Simulation summary

4H-SiC (#186), pair made of a silicon-on-carbon antisite defect and an interstitial fluorine atom, 4H polytype, charge 0, spin 1/2, on the hexagonal site of C, about Cs symmetry, nucleus: F with 4 Si at 1.90 to 2.07 Å, part of the defect, 1.9 Å from the atom with the most spin | hybrid DFT (HSE06) (remark: this charge is never the stable one; in a test radical the isotropic part was over 25% off the all-electron value) | principal fluorine-19 hyperfine coupling closest to zero 207 MHz | ¹⁹F hyperfine A-tensor eigenvalue with the second-largest absolute value 209 MHz | largest-magnitude ¹⁹F HFC tensor principal component 635 MHz | AFC^core(¹⁹F) -98.9 MHz
bare, unpassivated (001) surface of the monoclinic polymorph of HfO₂, surface Hf atom (bonded to 6 O and H; 1.0 Å below the adsorbate-free surface's top heavy atom) beside reacted SiH3(NiPr2) (split into C6H16NSi (on Hf and O) and H (on Hf)), θ = 0.95 nm⁻² | r2SCAN ΔSCF on r2SCAN+rVV10 geometries (remark: its lab check passed, but had no case like this; the surface is metastable, as it has a lower form; other products may be lower; less sure for a transition metal in a compound) | hafnium 4f7/2 core-electron binding energy shift (ΔCEBE) from the same level in the substrate -0.24 eV | initial-state contribution to the Hf 4f7/2 core-level shift relative to the substrate peak -0.29 eV | relaxation contribution to the Hf 4f7/2 chemical shift with respect to the substrate peak 0.05 eV
low quartz (SiO₂), pair made of a substitutional carbon impurity at the oxygen site and an interstitial potassium atom, charge 0, spin 1/2, about C1 symmetry, nucleus: C with 3 Si at 1.82 to 1.84 Å, part of the defect and with the most spin | hybrid DFT (HSE06) | smallest-magnitude principal component of the carbon-13 HFC tensor -6.12 MHz | ¹³C hyperfine tensor eigenvalue with the second-largest absolute value -6.34 MHz | ¹³C hyperfine tensor eigenvalue with the largest absolute value 200 MHz | core-polarization contribution to the ¹³C isotropic hyperfine coupling constant -78.0 MHz
the aqueous half-reaction [MoOF(OH)3(H2O)]⁻ + e⁻ ⇌ [MoF(OH)5]²⁻ | ωB97M-V/SMD//B3LYP-D4 with no outer waters and a literature proton hydration energy (remark: this method missed its lab check; the method's mean absolute error on like measurements is 0.49 V) | E⁰ vs. standard hydrogen electrode -1.13 V
C₂H₄ adsorbed on the Ir(100) surface | detailed balance with unit sticking on optB88-vdW//rev-vdW-DF2 (remark: the same calculation in rev-vdW-DF2 missed its lab check on binding energies) | log10(k_des/s⁻¹) at 200 °C -0.1 | log10(k_des/s⁻¹) at 300 °C 2.8 | log10(k_des/s⁻¹) at 400 °C 4.8
one Cd atom on free-standing monolayer 1T-ZrS2 with two S vacancies, one in each face and as close as they can be, at the transition state for passing through | r2SCAN+rVV10 | perpendicular distance from the mid-plane of the sheet 0.04 Å | electrons lost by Cd according to Bader charge analysis -0.02 e | Hirshfeld magnetic moment of Cd 0.00 μB | total spin moment M_tot 0.0 μB | r_min(Cd–S) 2.63 Å | r_min(Cd–Zr) 2.69 Å
α-AlF₃(011̄2) at the hexacoordinated surface site, reaction Al* + 3 F* + 2 HI(g) → Al vacancy + AlFI2(g) + 2 HF(g) at a top Al atom (originally bonded to 6 F), A = 1.92 nm² per surface cell | r2SCAN+rVV10 (remark: this method missed its lab check on which materials etch) | net reaction energy per atom removed 6.40 eV
amorphous Ga-Zn-O with Ga:Zn = 2:1, O atom (bonded to 2 Ga and 1 Zn; 3.90 Å from the defect) at interstitial H (charge -1; as a hydroxyl; nearest metals Ga at 2.4 Å, Ga at 2.6 Å, Ga at 2.9 Å, Zn at 3.0 Å and Ga at 3.1 Å) | HSE06 on r2SCAN geometries (remark: such values missed their lab check; a learned potential made the glass; metals trap two of the electrons; the sign means little, as η is near 1) | ¹⁷O QCC (C_Q) 5.54 MHz